According to DFT-PBE, CaO₄SrV (No. 107) has a net magnetization of 0.12 μB per atom.
At the DFT-PBEsol level, TiBiFe2O6 (R3) (at 3 GPa) (remark: not the ground state) shows a net magnetization of 0.90 μB per atom.